- tetragonal GeSiC<sub>2</sub> (P-4m2), +2% (100) biaxial strain: DFT (PBEsol) VRH shear modulus G 160.7 GPa, Young's modulus E in the Hill approximation 370.0 GPa, strain-induced change in total energy 13.23 meV atom⁻¹, average in-plane stress (tensile positive) 9.510 GPa, Poisson's ratio (Hill) 0.151
- rhombohedral Sb (R-3m): PET-OMAD-S (machine-learned potential) VRH shear modulus G 25.07 GPa, Young's modulus E in the Hill approximation 61.80 GPa, elastic stiffness constant C<sub>11</sub> 82.67 GPa, elastic stiffness constant C<sub>12</sub> 25.00 GPa, elastic stiffness constant C<sub>13</sub> 23.49 GPa, elastic stiffness constant C<sub>33</sub> 48.49 GPa [experiment: shear modulus 20.6 GPa, Young's modulus 80 GPa (293 K), C11 101.3 GPa (single crystal, 295 K), C12 31.4 GPa (trigonal, single crystal, 298 K), C13 26.1 GPa (trigonal, single crystal, 298 K, adiabatic), C33 42.7 GPa (single crystal, 293 K, ultrasonic)]
- trigonal Nb<sub>2</sub>TiC<sub>3</sub> (P-3m1): SevenNet-0 (machine-learned potential) VRH shear modulus G 131.3 GPa, Young's modulus E in the Hill approximation 341.0 GPa, elastic stiffness constant C<sub>11</sub> 450.4 GPa, elastic stiffness constant C<sub>12</sub> 184.8 GPa, elastic stiffness constant C<sub>13</sub> 214.8 GPa, elastic stiffness constant C<sub>33</sub> 403.2 GPa
- CsLuS2 (R-3m): PET-OMAD-S (machine-learned potential) VRH shear modulus G 20.59 GPa, Young's modulus E in the Hill approximation 52.94 GPa, elastic stiffness constant C<sub>11</sub> 62.97 GPa, elastic stiffness constant C<sub>12</sub> 23.98 GPa, elastic stiffness constant C<sub>13</sub> 26.54 GPa, elastic stiffness constant C<sub>33</sub> 98.21 GPa